{"formula": "S2 Sb2 Se1", "case": "two-dimensional structure", "xc": "HSE06@PBE", "calculated band gap [eV]": 1.57}
{"formula": "Ag2 Au1 Ni3 Pd3 Sn6", "sg": "No. 146", "case": "biaxially strained by +1% in the (10-10) plane", "xc": "PBEsol", "density of states within about 0.4 eV of the Fermi level [states/eV per atom]": 0.358, "energy relative to the unstrained cell [meV/atom]": 2.031, "mean in-plane stress, positive in tension [GPa]": 1.776}
{"formula": "Rh1 Ru1 Sc4", "sg": "No. 97", "case": "under 4 GPa", "xc": "PET-OMat-S (machine-learned potential)", "shear modulus (Hill average) [GPa]": 24.77, "Young's modulus (Hill average) [GPa]": 68.87, "elastic constant C11 [GPa]": 145.6, "elastic constant C12 [GPa]": 99.23, "elastic constant C13 [GPa]": 66.06, "elastic constant C33 [GPa]": 185.5}
{"formula": "Ni1 S2", "sg": "No. 166", "xc": "r2SCAN-L", "density of states within about 0.2 eV of the Fermi level [states/eV per atom]": 0.521, "mean Fermi velocity [10⁵ m/s]": 2.940}
{"formula": "F4 Ir1", "sg": "No. 43", "case": "biaxially strained by -0.5% in the (100) plane", "xc": "HSE06", "net moment [μB/atom]": 0.20}
{"formula": "C14H12Cl6Si2", "sg": "P-1", "case": "at 1 GPa", "xc": "HSE06+D3", "calculated smallest direct gap [eV]": 5.167}
{"formula": "As2 B6 N3 Sb1", "sg": "No. 8", "xc": "r2SCAN", "density of states within about 0.4 eV of the Fermi level [states/eV per atom]": 0.065}
{"formula": "Ge1 Pt1 Te1", "sg": "No. 29", "xc": "HSE12", "calculated band gap [eV]": 0.46}
{"formula": "Ni1 S2 Ti6", "sg": "No. 189", "xc": "PET-OMat-S (machine-learned potential)", "shear modulus (Hill average) [GPa]": 78.02, "Young's modulus (Hill average) [GPa]": 198.1, "elastic constant C11 [GPa]": 251.2, "elastic constant C12 [GPa]": 92.02, "elastic constant C13 [GPa]": 94.13, "elastic constant C33 [GPa]": 227.8}
{"formula": "Se3 W1", "sg": "No. 113", "xc": "r2SCAN+rVV10", "density of states within about 0.4 eV of the Fermi level [states/eV per atom]": 0.581}
{"formula": "Ga1 Pd1 Y1", "sg": "No. 189", "xc": "PET-MAD-S 1.6 (machine-learned potential)", "energy of formation [eV/atom]": -0.95}
{"formula": "Sn3Pt2Se10", "sg": "P-3m1", "case": "+2% biaxial strain in the (0001) plane, other dimensions held", "xc": "rev-vdW-DF2", "density of states within about 0.4 eV of the Fermi level [states/eV per atom]": 0.206, "energy relative to the unstrained cell [meV/atom]": 9.076, "mean in-plane stress, positive in tension [GPa]": 2.951}
{"formula": "PtNi2", "sg": "P-3m1", "case": "on the lattice of CoNi2", "xc": "WC", "density of states within about 0.2 eV of the Fermi level [states/eV per atom]": 1.347, "mean Fermi velocity [10⁵ m/s]": 3.309, "spin polarisation near the Fermi level [%]": -71.07, "largest spin moment on one atom [μB]": 0.685}
{"formula": "Co4 Fe4 Ni1 Pt1", "sg": "No. 38", "case": "under 5 GPa", "xc": "PBEsol", "remark": "doubtful", "density of states within about 0.2 eV of the Fermi level [states/eV per atom]": 1.145, "spin polarisation near the Fermi level [%]": -25.19}
{"formula": "Fe3 Mn1 Ni1 Pd3", "sg": "No. 25", "case": "under 4 GPa", "xc": "PBEsol", "net moment [μB/atom]": 1.70}
{"formula": "Ag1 Mn1 Rh1 Sn1", "sg": "No. 216", "xc": "MACE-MPA-0 (machine-learned potential)", "volume [Å³/atom]": 16.8}
{"formula": "LaYAl2O6", "sg": "Imm2", "xc": "MACE-MPA-0 (machine-learned potential)", "shear modulus (Hill average) [GPa]": 108.0, "Young's modulus (Hill average) [GPa]": 271.6, "Poisson's ratio (Hill average)": 0.258, "longitudinal speed of sound in a polycrystal [km/s]": 7.564, "transverse speed of sound in a polycrystal [km/s]": 4.320, "elastic Debye temperature [K]": 645.7}
{"formula": "PtN2", "sg": "Pa-3", "case": "+1.5% uniaxial strain along [001]", "xc": "PBEsol", "volume [Å³/atom]": 9.3}
{"formula": "Hf2ZrN", "sg": "Cmmm", "xc": "PET-MAD-S 1.6 (machine-learned potential)", "energy of formation [eV/atom]": -1.01}
{"formula": "Ga1 Mg1 N3 Si1", "sg": "No. 9", "case": "biaxially strained by +1% in the (001) plane", "xc": "HSE06", "mean electron mass [m_e]": 0.31}
{"formula": "Cd4 Mg1 S5", "sg": "No. 119", "xc": "PBEsol", "volume [Å³/atom]": 24.3}
{"formula": "Cd2 Hg1 S3", "sg": "No. 139", "xc": "SevenNet-l3i5 (machine-learned potential)", "volume [Å³/atom]": 21.2}
{"formula": "Hf4 S8 Sn1 Te2", "sg": "No. 156", "xc": "HSE03", "calculated band gap [eV]": 0.00}
{"formula": "C20H10N4S2", "sg": "No. 2", "xc": "r2SCAN+D3(BJ)", "remark": "without LO-TO splitting", "top optical phonon [cm-1]": 3320}